Simulation summary

Pb3 S2 Se1 (P-3m1) / HSE06 / calculated smallest valence-to-conduction band gap at the same k-point: 0.705 eV
K2NiF4-type Sr2MnO4 / r²SCAN (remark: not the ground state) / largest on-site spin moment: 2.565 Bohr magnetons [experiment: ordered moment = 2.42 μB (K2NiF4 type, for Mn, along c, neutron diffraction)]